Computed values

[r2SCAN] O_i in amorphous InGaZnO4 with a low mass density of 5.53 g/cm³, site-averaged (remark: a learned potential made the glass; not checked against measurements, and a related check on crystals missed): transition level above valence band (0/-2) = 0.34 eV